Simulation summary

Calculations on Pd<sub>3</sub>PtSe in Cmcm with DFT (r2SCAN) yield a heat of formation of -0.13 eV atom⁻¹. With DFT (r2SCAN), we obtain for NaBaThF<sub>7</sub> in P2<sub>1</sub>/m a heat of formation of -4.08 eV atom⁻¹. With DFT (r2SCAN), we obtain for CaAuGe in Pnma a heat of formation of -0.75 eV atom⁻¹. Calculations on Tl<sub>2</sub>PdF<sub>4</sub> in P4/mmm with DFT (r2SCAN) yield a heat of formation of -1.72 eV atom⁻¹. Calculations on V<sub>2</sub>CrB<sub>6</sub> in P6/mmm with DFT-PBEsol yield a heat of formation of -0.66 eV atom⁻¹. Calculations on NaLuTiO<sub>4</sub> in Pnma with DFT (r2SCAN) yield a heat of formation of -3.25 eV atom⁻¹. With r²SCAN+rVV10, we obtain for NbRuBi in I4/mmm a heat of formation of 0.00 eV atom⁻¹. With DFT (r2SCAN), we obtain for DyNiGe<sub>2</sub> in Cmcm a heat of formation of -0.75 eV atom⁻¹.